DFT results

| Compound | Symmetry | Functional | Result |
|---|---|---|---|
| orthorhombic Bi2FrCl7 | No. 65 | r2SCAN shifted to the HSE06 gap with spin–orbit coupling | refractive index n (λ → ∞) 2.21; ion-clamped dielectric constant 4.87; refractive index at a wavelength of 589 nm 2.68; static electronic birefringence 0.169; refractive-index anisotropy at 589 nm 0.769; optical absorption edge at 1 μm⁻¹ (direct transitions only) 2.09 eV |
| monoclinic BiErK2Se4 | No. 10 | r2SCAN+rVV10 shifted to the HSE06 gap | refractive index n (λ → ∞) 2.60; ion-clamped dielectric constant 6.77; refractive index at a wavelength of 589 nm 2.87; static electronic birefringence 0.233; refractive-index anisotropy at 589 nm 0.352; optical absorption edge at 1 μm⁻¹ (direct transitions only) 2.76 eV |
| orthorhombic Nb2Tl5S4Cl9 | No. 71 | r2SCAN+rVV10 shifted to the HSE06 gap | refractive index n (λ → ∞) 2.27; ion-clamped dielectric constant 5.17; refractive index at a wavelength of 589 nm 2.39; static electronic birefringence 0.130; refractive-index anisotropy at 589 nm 0.201; optical absorption edge at 1 μm⁻¹ (direct transitions only) 2.99 eV |
| tetragonal GaMg2AgS4 | No. 121 | r2SCAN shifted to the HSE06 gap | refractive index n (λ → ∞) 2.17; ion-clamped dielectric constant 4.71; refractive index at a wavelength of 589 nm 2.26; static electronic birefringence 0.037; refractive-index anisotropy at 589 nm 0.046; Abbe coefficient 18 |